Computed values

MgMoN₂(101̄0) (P6₃/mmc)/InS(101) (Pnnm) junction
functional: r2SCAN+rVV10
work of separation W_sep: 1.23 J/m^2
minimum distance across the interface d_min: 2.54 Å
dipole-induced potential shift at the interface: -0.390 eV

CaCN₂(011̄2) (R3̄m)/MgSiN₂(010) (Pna2₁)
functional: r2SCAN+rVV10 with HSE06 band edges
VBO (CaCN₂ relative to MgSiN₂): 0.748 eV
CBO (CaCN₂ relative to MgSiN₂): 0.0137 eV

KAuO₂(011) (Pmmm)/Si₃N₄(112̄0) (P6₃/m) junction
functional: r2SCAN+rVV10
work of separation W_sep: 1.68 J/m^2
minimum distance across the interface d_min: 1.69 Å
dipole-induced potential shift at the interface: -2.20 eV

R-3 CaSnO3(0001) on P63/mmc MoSe2(0001)
functional: r2SCAN+rVV10 with HSE06 band edges
VBO (CaSnO₃ relative to MoSe₂): -1.44 eV
CBO (CaSnO₃ relative to MoSe₂): 1.96 eV

Ir(100) (Fm3̄m)/SrNb₂O₆(010) (P2₁/c) junction, coincidence cell 4
functional: r2SCAN+rVV10
minimum distance across the interface d_min: 1.98 Å
dipole-induced potential shift at the interface: 1.66 eV

NiAl(110) (Pm3̄m)/Sr₄As₂O(001) (I4/mmm) junction
functional: r2SCAN+rVV10
minimum distance across the interface d_min: 2.72 Å
dipole-induced potential shift at the interface: 2.41 eV

ZrSiS/1L-phosphorene contact
functional: r2SCAN+rVV10
ideal work of separation (unrelaxed): 0.307 J/m^2
interfacial spacing: 3.32 Å
WF of the contact: 4.82 eV
shift of the vacuum level caused by the 2D overlayer: -0.0409 eV

Mg(0001)/β-YF3-type YF₃(010)
functional: r2SCAN+rVV10
remark: this method failed a lab check: a work of adhesion's change between two substrates
work of separation W_sep: 0.280 J/m^2
metal–substrate work of adhesion W_a (not exceeding 2σ_metal): 0.278 J/m^2
wetting angle θ: 126 deg

Sr0.5Ca0.5SnO3/KTaO3 on SrTiO3(001)
functional: a dielectric-dependent hybrid with spin–orbit coupling
remark: this method failed a lab check: barrier for electrons
CBO (KTaO₃ relative to Sr₀.₅Ca₀.₅SnO₃): -0.759 eV

ThSe₂(001) (Pnma)/Nb₂O₅(111) (C2/c) junction
functional: r2SCAN+rVV10
work of separation W_sep: 1.08 J/m^2
minimum distance across the interface d_min: 2.28 Å
dipole-induced potential shift at the interface: 0.153 eV

YSi₂(101̄0) (P6/mmm)/CuAlTe₂(110) (I4̄2d) Schottky contact
functional: r2SCAN+rVV10 with HSE06 band edges
remark: this method failed a lab check: a barrier's change between two metals on one substrate
Schottky barrier to the conduction band: 1.71 eV
Schottky barrier to the valence band: 0.400 eV

NbN(101̄0) (P6̄m2)/TaN(100) (Fm3̄m) junction, coincidence cell 2
functional: r2SCAN+rVV10
work of separation W_sep: 2.92 J/m^2
minimum distance across the interface d_min: 2.02 Å
work function of NbN minus that of TaN: 2.38 eV